First-principles data

Crystal; System; Theory; Remark; Result
intermediate in the aqueous cleavage of the Si-O bond of Si(OH)3-OH by water; "2 further explicit waters, in pure water, associative path; at this point: adduct"; ωB97M-V/SMD//B3LYP-D4; -; "Wiberg bond index of the Si–O bond to the leaving group 0.58; charge of the central Si in Knizia's intrinsic atomic orbital scheme 1.88 e; intrinsic atomic orbital (IAO) charge of the departing oxygen -0.83 e"
first transition state of Si-O bond breaking in the wet etching of SiO2 by aqueous OH⁻ (cluster model Si(OH)3-OSi(OH)2F); "3 further explicit waters, etchant at 1 mol/L, associative path; at this point: Si-O forms and 2 H transfers"; ωB97M-V/SMD//B3LYP-D4; -; "Wiberg bond index of the Si–O bond to the leaving group 0.66; charge of the central Si in Knizia's intrinsic atomic orbital scheme 1.88 e; intrinsic atomic orbital (IAO) charge of the departing oxygen -1.03 e; forming-bond Si–O Wiberg index 0.44"
second transition state in the aqueous cleavage of the Si-O bond of Si(OSiH3)3-OSiH3 (a cluster model of SiO2) by F⁻ with NH4⁺; "3 further explicit waters, etchant at 1 mol/L, its parts already together, associative path; at this point: Si-O breaks"; ωB97M-V/SMD//B3LYP-D4; -; "Wiberg bond index of the Si–O bond to the leaving group 0.16; charge of the central Si in Knizia's intrinsic atomic orbital scheme 1.95 e; intrinsic atomic orbital (IAO) charge of the departing oxygen -1.02 e"
first transition state of Si-O bond breaking in the wet etching of SiO2 by aqueous HF2⁻ (cluster model Si(OSiH3)F2-OSiH3); "6 further explicit waters, etchant at 1 mol/L, associative path; at this point: Si-F forms"; ωB97M-V/SMD//B3LYP-D4; -; "Wiberg bond index of the Si–O bond to the leaving group 0.76; charge of the central Si in Knizia's intrinsic atomic orbital scheme 2.03 e; intrinsic atomic orbital (IAO) charge of the departing oxygen -1.01 e; forming-bond Si–F Wiberg index 0.14"
the third transition state in the aqueous cleavage of the Si-O bond of Si(OSiH3)2(OH)-OH (a cluster model of SiO2) by water; "3 further explicit waters, in pure water, associative path; at this point: H transfer"; ωB97M-V/SMD//B3LYP-D4; -; "Wiberg bond index of the Si–O bond to the leaving group 0.55; charge of the central Si in Knizia's intrinsic atomic orbital scheme 1.87 e; intrinsic atomic orbital (IAO) charge of the departing oxygen -0.76 e"
fifth transition state in the aqueous cleavage of the Si-O bond of Si(OH)3-OGa(OH)2(H2O) (a cluster model of a silicate of Ga) by HF with H3O⁺; "3 further explicit waters, etchant at 1 mol/L, its parts already together, associative path; at this point: Si-O breaks"; ωB97M-V/SMD//B3LYP-D4; -; Wiberg bond index of the Si–O bond to the leaving group 0.08
intermediate in the aqueous cleavage of the Si-O bond of Si(CH3)(OH)2-OSi(OH)3 (a cluster model of a low-k organosilicate) by F⁻ with NH4⁺; "3 further explicit waters, etchant at 1 mol/L, its parts already together, associative path; at this point: adduct"; ωB97M-V/SMD//B3LYP-D4; -; "Wiberg bond index of the Si–O bond to the leaving group 0.55; charge of the central Si in Knizia's intrinsic atomic orbital scheme 1.82 e; intrinsic atomic orbital (IAO) charge of the departing oxygen -1.03 e; new-bond Si–F Wiberg index 0.44"
first transition state in the aqueous cleavage of the Si-O bond of SiF3-OSi(OH)3 (a cluster model of SiO2) by acetic acid; "3 further explicit waters, etchant at 1 mol/L, associative path; at this point: Si-O forms"; ωB97M-V/SMD//B3LYP-D4; -; "Wiberg bond index of the Si–O bond to the leaving group 0.76; charge of the central Si in Knizia's intrinsic atomic orbital scheme 2.08 e; intrinsic atomic orbital (IAO) charge of the departing oxygen -1.02 e; forming-bond Si–O Wiberg index 0.22"
second transition state in the aqueous cleavage of the Si-O bond of Si(OSiH3)2(O⁻)-OSiH3 (a cluster model of SiO2 in an alkali) by OH⁻; "3 further explicit waters, etchant at 1 mol/L, associative path; at this point: Si-O breaks"; ωB97M-V/SMD//B3LYP-D4; continuum solvation is poor at so high a charge; "Wiberg bond index of the Si–O bond to the leaving group 0.25; charge of the central Si in Knizia's intrinsic atomic orbital scheme 1.82 e; intrinsic atomic orbital (IAO) charge of the departing oxygen -1.04 e"
fourth intermediate in the aqueous cleavage of the Si-O bond of Si(OH)F2-OSiH3 (a cluster model of SiO2) by F⁻; "4 further explicit waters, etchant at 1 mol/L, associative path; at this point: adduct"; ωB97M-V/SMD//B3LYP-D4; -; "Wiberg bond index of the Si–O bond to the leaving group 0.31; charge of the central Si in Knizia's intrinsic atomic orbital scheme 1.94 e; intrinsic atomic orbital (IAO) charge of the departing oxygen -0.84 e"
third intermediate in the aqueous cleavage of the Si-O bond of Si(OSiH3)2(OH)-OH (a cluster model of SiO2) by HF2⁻ with NH4⁺; "3 further explicit waters, etchant at 1 mol/L, its parts already together, associative path; at this point: adduct"; ωB97M-V/SMD//B3LYP-D4; -; "Wiberg bond index of the Si–O bond to the leaving group 0.41; charge of the central Si in Knizia's intrinsic atomic orbital scheme 1.90 e; intrinsic atomic orbital (IAO) charge of the departing oxygen -0.72 e; new-bond Si–F Wiberg index 0.49"
IM2 in aqueous acid hydrolysis (H3O⁺) of the Si–O bond of the SiO2 model cluster Si(OSiH3)2F–OSiH3; "3 further explicit waters, etchant at 1 mol/L, associative path; at this point: adduct"; ωB97M-V/SMD//B3LYP-D4; -; "Wiberg bond index of the Si–O bond to the leaving group 0.71; charge of the central Si in Knizia's intrinsic atomic orbital scheme 1.93 e; intrinsic atomic orbital (IAO) charge of the departing oxygen -1.02 e"
first transition state in the aqueous cleavage of the Si-O bond of Si(OH)3-OAs(OH)2 (a cluster model of arsenic-doped oxide) by HO2⁻ (keeping its O-O bond); "3 further explicit waters, etchant at 1 mol/L, associative path; at this point: Si-O forms"; ωB97M-V/SMD//B3LYP-D4; -; "Wiberg bond index of the Si–O bond to the leaving group 0.72; charge of the central Si in Knizia's intrinsic atomic orbital scheme 1.85 e; intrinsic atomic orbital (IAO) charge of the departing oxygen -0.96 e; forming-bond Si–O Wiberg index 0.24"
aqueous Si(CH3)2-O in the ring Si(CH3)2O(SiH2O)3; before reaction begins at the bond denoted by the dash; ωB97M-V/SMD//B3LYP-D4; -; "Wiberg bond index of the Si–O bond to the leaving group 0.71; charge of the central Si in Knizia's intrinsic atomic orbital scheme 1.72 e; intrinsic atomic orbital (IAO) charge of the departing oxygen -1.01 e; HOMO energy level (E_HOMO) -10.355 eV; E_LUMO (possibly a diffuse state) 0.922 eV"
intermediate IM2 in the attack of HF on Si(OH)F2-OSiH3 (a molecular model of SiO2) leading to Si–O cleavage in water; "1 further explicit water, etchant at 1 mol/L, associative path; at this point: adduct"; ωB97M-V/SMD//B3LYP-D4; -; "Wiberg bond index of the Si–O bond to the leaving group 0.71; charge of the central Si in Knizia's intrinsic atomic orbital scheme 2.04 e; intrinsic atomic orbital (IAO) charge of the departing oxygen -1.03 e"
third transition state in the aqueous cleavage of the Si-O bond of Si(OH)2F-OH by HF with HCl; "3 further explicit waters, etchant at 1 mol/L, its parts already together, associative path; at this point: Si-O breaks"; ωB97M-V/SMD//B3LYP-D4; -; "Wiberg bond index of the Si–O bond to the leaving group 0.26; charge of the central Si in Knizia's intrinsic atomic orbital scheme 2.01 e; intrinsic atomic orbital (IAO) charge of the departing oxygen -0.72 e"